[HSE06 hybrid DFT] Ga3AlP4 [P-43m], carbon-for-aluminum substitution, ordered alloy: distance between C and its nearest neighbor P in the +1 charge state = 1.98 Å, distance of the C atom from the lattice site, charge +1 = 0.02 Å, distance between C and its nearest neighbor P in the -1 charge state = 1.83 Å, distance of the C atom from the lattice site, charge -1 = 0.78 Å